DFT results

PBEsol run on sodium platinum sulfide NaPt2S3 (R-3m, no. 166) finished: electron band mass = 0.41 mₑ
PBEsol run on ordered Bi2S1.5Te1.5, 2D slab finished: electron band mass = 0.12 mₑ
optB88-vdW run on Sb2Te3 (Pnma), -2.4% uniaxial strain along [001] (remark: doubtful: the gap is so narrow that the bands may be inverted) finished: electron band mass = 0.09 mₑ
PBEsol run on yttrium tantalum oxide YTaO4 (P4/nbm, no. 125) finished: electron band mass = 2.82 mₑ
r²SCAN run on gallium selenide GaSe, 2D slab, uniaxially strained by +1.5% along a shortest lattice vector, transverse dimensions unchanged finished: electron band mass = 0.16 mₑ
GFN1-xTB (tight binding) run on ordered Ge0.2Si0.8C (P3m1, no. 156) finished: electron band mass = 0.54 mₑ
PBE run on ordered Hf0.5Zr0.5O2 (P21, no. 4) finished: electron band mass = 1.52 mₑ
TPSS run on Pb2TiSnO6 (P4mm) (remark: doubtful) finished: electron band mass = 0.78 mₑ